DFT results

According to HSE06 on r²SCAN+rVV10 geometries, a free-standing (111) film of 2 cation layers cut from monoclinic (P21/c) Hf0.5Zr0.5O2 (Hf and Zr in alternate planes, with 4 × (O replaced by 2 F) on each face per 49 Å² cell) (remark: not checked against measurements; it may have no barrier to the lower form; only metastable; the k-mesh can miss a band edge) has an electron affinity Eea of the termination with the higher vacuum energy, using the bulk conduction band edge of 5.63 eV and an electron affinity measured from the bulk EC to the lower of the two surface vacuum levels of 5.60 eV.
At the HSE06 on r²SCAN+rVV10 geometries level, a free-standing SnO₂(100) thin film (rutile, P42/mnm, 5 cation layers) (bare surfaces) (remark: not checked against measurements; the k-mesh can miss a band edge) shows an electron affinity from the bulk CBM, averaged over both surfaces of 6.40 eV.
At the one-shot HSE06 on r²SCAN+rVV10 orbitals and geometries level, a free-standing (101)-oriented film of polar orthorhombic HfO₂ (Pmn21, 6 cation layers thick) (Miller indices based on a 3.4 × 5.1 × 3.8 Å unit cell, F⁻ adsorption on the positive face and F-for-O substitution on the negative face, 1 of each per 26 Å² surface cell) (remark: not checked against measurements; it may have no barrier to the lower form; only metastable; the k-mesh can miss a band edge) shows a depth of the bulk conduction band minimum below the vacuum level of the positive polar face of 2.20 eV and an electron affinity from the bulk CBM at the negative polar surface of 2.17 eV.
According to one-shot HSE06 on r²SCAN+rVV10 orbitals and geometries, an M-phase (P21/c) ZrO₂ (001) film with 6 layers of metal ions and vacuum on both sides (O → 2 F substitution, 2 per 27 Å² on each side) (remark: not checked against measurements; the k-mesh can miss a band edge) has an electron affinity from the bulk CBM, averaged over both surfaces of 4.75 eV.
According to HSE06 on r²SCAN+rVV10 geometries, a free-standing (100) film of 3 cation layers cut from anatase (I41/amd) TiO2 (bare) (remark: not checked against measurements; it may have no barrier to the lower form; only metastable; the k-mesh can miss a band edge) has an electron affinity from the bulk CBM, averaged over both surfaces of 4.08 eV.
At the one-shot HSE06 on r²SCAN+rVV10 orbitals and geometries level, an unsupported 8-cation-layer slab model of the (0001) surface of α-Al₂O₃ (corundum, R3̄c) (orientation given for a 4.8 × 4.8 × 13.0 Å bulk cell, each surface with 1 NH in place of 1 O per 20 Å²) (remark: not checked against measurements; sensitive to the arrangement of H; the k-mesh can miss a band edge) shows an electron affinity from the bulk CBM, averaged over both surfaces of -0.96 eV.
According to one-shot HSE06 on r²SCAN+rVV10 orbitals and geometries, an isolated slab of 3 cation layers cut parallel to the (001) plane of β-Ga₂O₃ (space group C2/m) (Miller indices referred to a 12.2 × 3.0 × 5.8 Å cell, clean surface) (remark: not checked against measurements; it may have no barrier to the lower form; only metastable; the k-mesh can miss a band edge) has an electron affinity Eea of the termination with the higher vacuum energy, using the bulk conduction band edge of 5.03 eV and an electron affinity measured from the bulk EC to the lower of the two surface vacuum levels of 4.93 eV.